DFT results

compound & case & theory & remark & result \\
\hline
chlorinated m-HfO$_{2}$($\bar{1}$11) (2.3 terminal Cl/nm², 6.9 bridging Cl/nm²) & reaction Mo(CO)6 → Mo(CO)5* + CO, 1.31 nm² slab cell, gas phase at 10 Pa & transition-state theory on HSE06-D3(BJ)//r2SCAN+rVV10 & r2SCAN+rVV10 missed its lab check on sticking probabilities; includes the strain of a crowded layer & log10 of the net rate per site in s⁻¹, ignoring competing reactions (150 °C) -9.2; log10 of the net rate per site in s⁻¹, ignoring competing reactions (250 °C) -7.3; log10 of the net rate per site in s⁻¹, ignoring competing reactions (350 °C) -5.9; log10 of the net rate per site in s⁻¹, ignoring competing reactions (450 °C) -4.9 \\
clean Cu(111) & reaction Rh(acac)3 → C15H20O6Rh* + H* (by C-H scission; Rh(acac)3 = tris(acetylacetonato)rhodium), surface cell area 1.48 nm² & rev-vdW-DF2//r2SCAN+rVV10 & not checked against measurements & reaction energy (from the separated reactants to the adsorbed products) -0.31 eV \\
bare amorphous Al2O3 & reaction Ru(tmm)(CO)3 → Ru(tmm)(CO)2* + CO (Ru(tmm)(CO)3 = tricarbonyl(trimethylenemethane)ruthenium) at a full inhibitor layer of aniline (bound by aniline → C6H6N* + H*; 2.7 per nm²), less one molecule per cell,, 1.11 nm² cell, gas at 10 Pa & transition-state theory on HSE06-D3(BJ)//r2SCAN+rVV10 & not checked against measurements; an unconfirmed saddle; one patch of a glass that a learned potential made; with estimated vibrations & Arrhenius activation energy of the reaction from the adsorbed state (250 °C) 2.06 eV; log10 of the rate constant of the reaction from the adsorbed state in s⁻¹ (250 °C) -5.7; log10 of the reverse rate constant in s⁻¹ (250 °C) 11.6; log10 of the reaction probability per collision (250 °C) -13.9 \\
clean W(110) & bis(tert-butylimido)bis(dimethylamido)molybdenum adsorbed on a full inhibitor layer of aniline (bound by aniline → C6H6N* + ½ H2; 2.7 per nm²), surface cell area 1.48 nm² & optB88-vdW//r2SCAN+rVV10 & not checked against measurements & molecular adsorption energy (negative if bound) -1.28 eV \\